the fourth intermediate in the aqueous cleavage of the Ge-N bond of GeF3-NHGe(OH)3 (a cluster model of the oxidised surface of a nitride of Ge) by OH⁻ (3 further explicit waters, etchant at 1 mol/L, associative path; at this point: adduct) was studied in ωB97M-V/SMD//B3LYP-D4, where its Wiberg bond index of the Ge–N bond to the leaving group equals 0.41, its partial charge on the central Ge from IAO population analysis equals 1.78 e and its leaving N atom charge (IAO) equals -0.89 e.